Simulation summary

MnAl30SiO48 (P1) by DFT (r2SCAN) → rigidity modulus 157 GPa, tensile modulus 389 GPa
Cs2InGaSe4 (C2) by DFT (r2SCAN) → rigidity modulus 6 GPa, tensile modulus 16 GPa
NbSnS3 (P-1, no. 2) by r2SCAN+rVV10 → rigidity modulus 19 GPa, tensile modulus 49 GPa
SnCdCu2Te3S (Cm, no. 8) by r2SCAN+rVV10 → rigidity modulus 21 GPa, tensile modulus 56 GPa
Fe8Pt (I4/mmm) by DFT (r2SCAN) → rigidity modulus 65 GPa, tensile modulus 175 GPa
Li5W3O12H (P-1, no. 2) by DFT (r2SCAN) → rigidity modulus 15 GPa, tensile modulus 40 GPa
ThMgO3 (Pnma, no. 62) by DFT (r2SCAN) → rigidity modulus 84 GPa, tensile modulus 213 GPa
Nb10Ta6Ti2LiC15S6 (C2/m, no. 12) by DFT (r2SCAN) → rigidity modulus 83 GPa, tensile modulus 203 GPa
antiperovskite AuCa3N by DFT (r2SCAN) → rigidity modulus 32 GPa, tensile modulus 82 GPa
Os2BaAs2 (I4/mmm, no. 139) by DFT (r2SCAN) → rigidity modulus 38 GPa, tensile modulus 101 GPa
InHfIr2 (I4/mmm, no. 139) by DFT (r2SCAN) → rigidity modulus 106 GPa, tensile modulus 274 GPa
Cu11La12Sb16 (P-4, no. 81) by DFT (r2SCAN) → rigidity modulus 44 GPa, tensile modulus 110 GPa
Na2CaAl2SiO12P2 (I41/acd, no. 142) by DFT (r2SCAN) → rigidity modulus 94 GPa, tensile modulus 234 GPa
NbTaSi4 (P6222, no. 180) by r2SCAN+rVV10 → rigidity modulus 157 GPa, tensile modulus 371 GPa
Sc5NSe5 (C2/m, no. 12) by DFT-PBEsol → rigidity modulus 48 GPa, tensile modulus 121 GPa
Sn4Mg4Cu11SbTe20 (I-42m, no. 121) by r2SCAN+rVV10 → rigidity modulus 19 GPa, tensile modulus 51 GPa